Cs2Y2PuS6 (C2/m); r2SCAN+rVV10; mean electron effective mass 48.00 electron masses
NiRe2O8·4H2O (P-1, No. 2); r2SCAN+U+rVV10; shear modulus 12.7 GPa; Young's modulus 32.1 GPa; Poisson ratio 0.27; density 4.22 g/cm³; hydrostatic bulk modulus 19.6 GPa; universal anisotropy index 2.0 [lab value: Ni(ReO4)2(H2O)4 (phase not stated): density 3.95 g/cm³]
Sr2GdPaO6 (Fm-3m); DFT-r2SCAN; electron density of states mass 0.56 m_e; effective density of conduction states at 300 K 1.1e+19 per cm³; distance to the next conduction band of its spin 0.09 eV; hole mass 1.0 m_e; hole density of states mass 5.2 m_e; effective density of valence states at 300 K 3e+20 per cm³
Sn4Cu3PdBa2 (P-4m2, No. 115); DFT-r2SCAN; electrons per atom (filled shells, Ba 5p) 6.0; band centre from the Fermi level (filled shells, Ba 5p) -13.43 eV; electrons per atom (filled shells, Pd 4d) 9.4; band centre from the Fermi level (filled shells, Pd 4d) -3.13 eV; electrons per atom (filled shells, Cu 3d) 9.8; band centre from the Fermi level (filled shells, Cu 3d) -3.00 eV